{"formula": "TaWS3Se", "sg": "Pm, #6", "case": "2D sheet, 2 layers", "xc": "DFT (LDA)", "D(E) averaged from about 0.2 eV below to about 0.2 eV above E_F [states/eV per atom]": 0.405}
{"formula": "Zr3TiN4", "sg": "I4/mmm", "case": "(100) surface, 6.7 Å film", "xc": "optB88-vdW", "remark": "doubtful", "D(E) averaged from about 0.2 eV below to about 0.2 eV above E_F [states/eV per atom]": 0.393}
{"formula": "Mn2Pd6Ag", "sg": "C2/m", "xc": "DFT (r2SCAN)", "remark": "not the ground state", "D(E) averaged from about 0.2 eV below to about 0.2 eV above E_F [states/eV per atom]": 0.460, "spin polarisation near the Fermi level [%]": -20.74, "maximum site-projected spin moment [μ_B]": 4.329}
{"formula": "Heusler HfPd2Sn", "xc": "OFR2", "D(E) averaged from about 0.2 eV below to about 0.2 eV above E_F [states/eV per atom]": 0.403, "⟨v_F⟩ [10⁵ m/s]": 5.334}
{"formula": "MnNiSn", "sg": "P63/mmc, #194", "case": "(11-20) facet, 8.6 Å film", "xc": "TM", "D(E) averaged from about 0.2 eV below to about 0.2 eV above E_F [states/eV per atom]": 0.662, "spin polarisation near the Fermi level [%]": -28.04, "maximum site-projected spin moment [μ_B]": 3.820}
{"formula": "Sc6RhAs2", "sg": "P-62m, #189", "case": "(10-10) facet, 19.0 Å film", "xc": "r2SCAN+SOC", "D(E) averaged from about 0.2 eV below to about 0.2 eV above E_F [states/eV per atom]": 1.084}
{"formula": "Zr2C", "sg": "R-3m, #166", "xc": "DFT-PBEsol", "D(E) averaged from about 0.2 eV below to about 0.2 eV above E_F [states/eV per atom]": 0.507, "⟨v_F⟩ [10⁵ m/s]": 3.961}
{"formula": "ZrNb2VN4", "sg": "Imm2, #44", "case": "(100) facet, 5.9 Å film", "xc": "DFT-PBEsol", "D(E) averaged from about 0.2 eV below to about 0.2 eV above E_F [states/eV per atom]": 0.739}
{"formula": "Cu2PS4", "sg": "I-42m, #121", "xc": "DFT (r2SCAN)", "D(E) averaged from about 0.2 eV below to about 0.2 eV above E_F [states/eV per atom]": 0.940}
{"formula": "Ca3In3Sn2", "sg": "Cmcm, #63", "case": "(110) facet, 8.7 Å film", "xc": "HISS", "D(E) averaged from about 0.2 eV below to about 0.2 eV above E_F [states/eV per atom]": 0.519}
{"formula": "CrRh4", "sg": "I4/m, #87", "case": "(110) facet, 4.2 Å film", "xc": "PBEsol+SOC", "D(E) averaged from about 0.2 eV below to about 0.2 eV above E_F [states/eV per atom]": 1.880, "maximum site-projected spin moment [μ_B]": 2.092, "largest single-atom μ_orb (magnitude) [μ_B]": 0.038}
{"formula": "Mg2YGa4", "sg": "C2/c, #15", "case": "(001) facet, 5.7 Å film", "xc": "DFT (r2SCAN)", "D(E) averaged from about 0.2 eV below to about 0.2 eV above E_F [states/eV per atom]": 0.376}
{"formula": "Sc2Te", "sg": "C2/m, #12", "case": "(100) facet, 7.5 Å film", "xc": "DFT-PBEsol", "D(E) averaged from about 0.2 eV below to about 0.2 eV above E_F [states/eV per atom]": 1.360}
{"formula": "Sc6MoAs2", "sg": "P-62m, #189", "xc": "WC", "D(E) averaged from about 0.2 eV below to about 0.2 eV above E_F [states/eV per atom]": 0.727}
{"formula": "MoNi2", "sg": "I4/mmm, #139", "xc": "DFT-PBEsol", "D(E) averaged from about 0.2 eV below to about 0.2 eV above E_F [states/eV per atom]": 1.023, "⟨v_F⟩ [10⁵ m/s]": 3.245, "G_Hill [GPa]": 107.3, "Hill Young's modulus E_H [GPa]": 281.2, "elastic stiffness c11 [GPa]": 415.9, "elastic stiffness c12 [GPa]": 138.9}
{"formula": "Y8Al", "sg": "I4/mmm, #139", "xc": "rMS-RPBEl", "D(E) averaged from about 0.2 eV below to about 0.2 eV above E_F [states/eV per atom]": 1.679}
{"formula": "USi2", "sg": "I41/amd, #141", "case": "(100) facet, 7.7 Å film", "xc": "r2SCAN+SOC", "D(E) averaged from about 0.2 eV below to about 0.2 eV above E_F [states/eV per atom]": 2.431}
{"formula": "La2Cu6P3", "sg": "P-62m, #189", "case": "(10-10) facet, 18.5 Å film", "xc": "hybrid DFT (HSE06)", "D(E) averaged from about 0.2 eV below to about 0.2 eV above E_F [states/eV per atom]": 0.319}
{"formula": "Ni4Si", "sg": "I4/m, #87", "xc": "DFT (LDA)", "D(E) averaged from about 0.2 eV below to about 0.2 eV above E_F [states/eV per atom]": 1.073}
{"formula": "ScTeSe", "sg": "Cmcm, #63", "xc": "DFT-PBEsol", "D(E) averaged from about 0.2 eV below to about 0.2 eV above E_F [states/eV per atom]": 0.332}
{"formula": "Y2IrGe", "sg": "P21/m, #11", "xc": "optPBE-vdW", "D(E) averaged from about 0.2 eV below to about 0.2 eV above E_F [states/eV per atom]": 0.758}
{"formula": "Au2SnSb", "sg": "R-3m", "xc": "r2SCAN+SOC", "D(E) averaged from about 0.2 eV below to about 0.2 eV above E_F [states/eV per atom]": 0.461, "⟨v_F⟩ [10⁵ m/s]": 9.870}
{"formula": "NiSnSb", "sg": "Pmn21, #31", "case": "(110) facet, 8.7 Å film", "xc": "mBEEF", "D(E) averaged from about 0.2 eV below to about 0.2 eV above E_F [states/eV per atom]": 0.429}
{"formula": "HfTa2NbC4", "sg": "R3m, #160", "xc": "DFT-PBEsol", "D(E) averaged from about 0.2 eV below to about 0.2 eV above E_F [states/eV per atom]": 0.291, "G_Hill [GPa]": 221.9, "Hill Young's modulus E_H [GPa]": 538.7, "elastic stiffness c11 [GPa]": 596.0, "elastic stiffness c12 [GPa]": 154.4, "elastic stiffness c13 [GPa]": 191.4}